Computed values

compound & functional & remark & reaction barrier measured from the adsorbed reactant [eV] \\
\hline
cyclo[CH(SiH$_2$)CHCHCHCH](ads) → Cp(ads) + SiH$_2$(ads) on the Si-terminated (111) surface of C54-TiSi$_2$ & optB88-vdW//rev-vdW-DF2 & the same calculation in rev-vdW-DF2 missed its lab check & 0.50 \\
SiH(CH$_3$)$_3$* fragmentation step giving SiH(CH$_3$)$_2$* + CH$_3$* on an Ir(111) slab & RPBE//rev-vdW-DF2 & it probably has a faster way to split; the reactant is unbound in this method, so this means little & 1.37 \\
formation of cyclo[C(CC)CCHCHCHCH]* and H* from cyclo[C(CC)CHCHCHCHCH]* on the Ru(10$\bar{1}$5) facet & rev-vdW-DF2 & this method missed its lab check & 0.72 \\
dissociation of SiIN(CH$_3$)$_2$* into SiN(CH$_3$)$_2$* and I* on Si-terminated hexagonal MoSi$_2$(10$\bar{1}$1) & optB88-vdW//rev-vdW-DF2 & the same calculation in rev-vdW-DF2 missed its lab check; the saddle has no imaginary mode on a rigid slab & 0.43 \\